First-principles data

At the r²SCAN level, an O atom (bonded to 3 In; to 4 In without the defect; 2.48 Å from the defect) at interstitial H (charge -1; as H on metal; nearest metals In at 1.9 Å, In at 2.1 Å, Ga at 2.3 Å, Ga at 2.6 Å and In at 2.8 Å) in amorphous In-Ga-Zn-O (In:Ga:Zn = 10:1:1) (remark: such values missed their lab check; a learned potential made the glass; usually not the lowest form at this charge) shows a C_Q(¹⁷O) of 4.61 MHz and an electric-field-gradient (EFG) asymmetry η of 0.23. According to r²SCAN, an O atom (bonded to 3 Ga; 2.80 Å from the defect) at an O vacancy (charge 0; the missing O was bonded to 2 Ga and 1 Zn; nearest metals Ga at 1.7 Å, Ga at 1.7 Å, Zn at 2.8 Å, Ga at 3.2 Å and Ga at 3.3 Å) in amorphous In-Ga-Zn oxide (In:Ga:Zn = 1:3:2) (remark: such values missed their lab check; a learned potential made the glass) has a C_Q(¹⁷O) of 5.80 MHz and an electric-field-gradient (EFG) asymmetry η of 0.28. According to HSE06 on r²SCAN geometries, an O atom (bonded to 1 Ga and 3 Zn; 3.38 Å from the defect) at an O vacancy (charge 0; the missing O was bonded to 1 Ga and 3 Zn; nearest metals Zn at 1.6 Å, Zn at 1.7 Å, Ga at 1.8 Å, Zn at 2.3 Å and Zn at 3.5 Å) in amorphous ternary oxide containing gallium and zinc in a mole ratio of 1 to 2 (remark: such values missed their lab check; a learned potential made the glass) has a C_Q(¹⁷O) of -3.72 MHz. According to LAK on r²SCAN geometries, an O atom (bonded to 3 Ga at 1.87 to 1.92 Å) (the lower in coupling of 2 such) in amorphous ternary oxide containing gallium and zinc in a mole ratio of 5 to 1 (sample 5, generated by quenching, no defect introduced) (remark: such values missed their lab check; a learned potential made the glass) has a C_Q(¹⁷O) of 4.97 MHz.